Calculated properties

Sn2TiO4 (P42/mbc)
functional: SevenNet-l3i5+D3(BJ) (machine-learned potential)
E_f: -2.1 eV per atom

cubic Ni₄HfMg (F-43m), neutral Hf on the Mg site, 24-atom supercell, elemental reference states
functional: SevenNet-l3i5 (machine-learned potential)
formation energy: -0.3 eV

monoclinic Mo₂Si₃C₅ (Cm), neutral H interstitial, periodic cell with 30 atoms
functional: DFT (r2SCAN)
maximum host-atom displacement Δr_max: 0.407 Å

ScZrIr2 (P4/mmm)
functional: M11-L
density of electronic states g(E) within roughly 0.4 eV on either side of the Fermi level: 0.519 states/eV per atom

trigonal HgNaRbF₆ (P312)
functional: DFT (r2SCAN)
unit-cell parameter a: 5.833 Å
unit-cell edge length c: 5.912 Å

rhombohedral Ag₄Pt (R-3m), Cd substitutional on Ag (next to 12 Ag), site fraction 1/28
functional: DFT (r2SCAN)
substitution energy: -0.1 eV

monoclinic Al₃GaP₂Sb₂ (Cm)
functional: hybrid DFT (HSE06)
average volume per atom: 25 Å^3/atom

RhCo2NiAl4 (R-3m)
functional: DFT (r2SCAN)
remark: doubtful: it includes the strain energy of another functional's geometry
E_f: -0.7 eV per atom

orthorhombic Cr₃WV₂ (Cmmm), (1 0 0) surface, 6.2 Å thin film
functional: DFT (r2SCAN)
WF: 4.9 eV

La2NiAgZn (P21/m), (010) surface, 9.0 Å film
functional: DFT (r2SCAN)
density of electronic states g(E) within roughly 0.2 eV on either side of the Fermi level: 0.716 states/eV per atom

thortveitite-type Sc₂Ge₂O₇ (C2/m), Pd substitutional on Ge, site fraction 1/6
functional: SevenNet-l3i5 (machine-learned potential)
substitution energy: 5.6 eV

orthorhombic Ga₃NiPt₄La₂ (C222), Pb substitutional on Ga (5-fold site), site fraction 1/9
functional: OFR2
density of electronic states g(E) within roughly 0.4 eV on either side of the Fermi level: 0.628 states/eV per atom